Computed values

| Formula | Space group | Functional | Resistivity at 300 K of a square wire 8 nm wide [μΩ cm] |
|---|---|---|---|
| HfCo2Si2 | I4/mmm | DFT (PBEsol) | 15.7 |
| SrPdH | P4/mmm | DFT (PBEsol) | 7.6 |
| BaPdBi | P-6m2 | DFT (PBEsol) | 55.6 |
| Au2Be | I4/mmm | DFT (PBEsol) | 16.9 |
| NaAg2Sb | Cmcm | DFT (PBEsol) | 28.0 |
| LiPd2CuH | P4/mmm | DFT (PBEsol) | 23.8 |
| PtAu | R-3m | DFT (PBEsol) | 11.2 |
| Heusler Cu<sub>2</sub>HfAl | - | DFT (PBEsol) | 23.4 |
| KSr<sub>2</sub>Cu | P-3m1 | DFT (PBEsol) | 31.1 |
| Zr<sub>2</sub>NH<sub>2</sub> | P-3m1 | DFT (PBEsol) | 24.5 |
| Ti2MoAl | Fm-3m | DFT (PBEsol) | 52.8 |
| LaRu<sub>2</sub>GeSi | I4mm | DFT (PBEsol) | 18.5 |
| Pd2Be | I4/mmm | DFT (PBEsol) | 10.3 |
| ThAsTe | I4/mmm | DFT (PBEsol) | 76.9 |
| Hf<sub>2</sub>P<sub>3</sub>Se | P4mm | DFT (PBEsol) | 37.3 |
| MgNi<sub>2</sub>P<sub>2</sub> | I4/mmm | DFT (PBEsol) | 20.6 |